Simulation summary

When orthorhombic B<sub>2</sub>TiW [No. 38] is calculated with r2SCAN, the modulus of elasticity in shear is 240 GPa and the modulus of elasticity is 565 GPa.

We ran r2SCAN on hexagonal Au<sub>3</sub>Li<sub>2</sub>Sm [No. 194] and found that its modulus of elasticity in shear is 20 GPa and its modulus of elasticity is 55 GPa.

We ran r2SCAN on Y3Fe2Ge7 [Cmmm] and found that its modulus of elasticity in shear is 42 GPa and its modulus of elasticity is 109 GPa.

We ran r2SCAN+rVV10 on triclinic CsSe<sub>2</sub>SnTe [No. 2] and found that its modulus of elasticity in shear is 7 GPa and its modulus of elasticity is 20 GPa.

When triclinic C<sub>16</sub>Nb<sub>8</sub>PoTa<sub>7</sub> [No. 2] is calculated with r2SCAN, the modulus of elasticity in shear is 207 GPa and the modulus of elasticity is 505 GPa.

When Li3Cu2O4 [C2/m] is calculated with r2SCAN, the modulus of elasticity in shear is 42 GPa and the modulus of elasticity is 105 GPa.

We ran r2SCAN+rVV10 on Rb2Ga2Se3 [C2/m] and found that its modulus of elasticity in shear is 17 GPa and its modulus of elasticity is 43 GPa.

We ran r2SCAN on Y7Ru2Te2 [Imm2] and found that its modulus of elasticity in shear is 33 GPa and its modulus of elasticity is 86 GPa.

When BaZrGe3O9 [P-6c2] is calculated with r2SCAN, the modulus of elasticity in shear is 40 GPa and the modulus of elasticity is 105 GPa.

When ReMo₃Ti₄Cu₂₄Se₃₂ [I-42m, no. 121] is calculated with r2SCAN, the modulus of elasticity in shear is 23 GPa and the modulus of elasticity is 56 GPa.

When orthorhombic Hg<sub>2</sub>S<sub>3</sub>Zn [No. 36] is calculated with r2SCAN, the modulus of elasticity in shear is 20 GPa and the modulus of elasticity is 55 GPa.

When cubic RhTa<sub>3</sub> [No. 223] is calculated with PBEsol, the modulus of elasticity in shear is 116 GPa and the modulus of elasticity is 300 GPa.

When tetragonal Au<sub>8</sub>Ta [No. 139] is calculated with r2SCAN, the modulus of elasticity in shear is 24 GPa and the modulus of elasticity is 67 GPa.

We ran r2SCAN on monoclinic Ge<sub>2</sub>Mn<sub>13</sub> [No. 12] and found that its modulus of elasticity in shear is 47 GPa and its modulus of elasticity is 119 GPa.

We ran r2SCAN+rVV10 on Tl2ErCl5 [Pnma] and found that its modulus of elasticity in shear is 12 GPa and its modulus of elasticity is 31 GPa.

We ran r2SCAN+rVV10 on Hg3OCl4 [P213] and found that its modulus of elasticity in shear is 9 GPa and its modulus of elasticity is 25 GPa.

We ran r2SCAN on NaLaAgSi3 [Fmmm] and found that its modulus of elasticity in shear is 40 GPa and its modulus of elasticity is 100 GPa.

When orthorhombic Pt<sub>4</sub>Si<sub>4</sub>Tb<sub>3</sub> [No. 71] is calculated with r2SCAN, the modulus of elasticity in shear is 41 GPa and the modulus of elasticity is 112 GPa.

We ran r2SCAN on orthorhombic CaPbPd [No. 62] and found that its modulus of elasticity in shear is 20 GPa and its modulus of elasticity is 55 GPa.

When In2AlAsSe3 [Cm] is calculated with r2SCAN+rVV10, the modulus of elasticity in shear is 21 GPa and the modulus of elasticity is 52 GPa.

When monoclinic AsGaNi<sub>2</sub> [No. 14] is calculated with r2SCAN, the modulus of elasticity in shear is 63 GPa and the modulus of elasticity is 165 GPa.

When triclinic MoO<sub>6</sub>Zr<sub>2</sub> [No. 2] is calculated with r2SCAN+U, the modulus of elasticity in shear is 107 GPa and the modulus of elasticity is 279 GPa.

When MoSeS [P-3m1] is calculated with r2SCAN+rVV10, the modulus of elasticity in shear is 29 GPa and the modulus of elasticity is 74 GPa.

When monoclinic Al<sub>8</sub>NSb<sub>7</sub> [No. 5] is calculated with r2SCAN+rVV10, the modulus of elasticity in shear is 36 GPa and the modulus of elasticity is 91 GPa.